Calculated properties

* orthorhombic ZnSnN2 (Pna21, orthorhombic): r2SCAN theoretical density 6.54 g/cm3, energy above the lowest-energy combination of other phases -71 meV per atom, atomisation energy per atom 3.67 eV atom⁻¹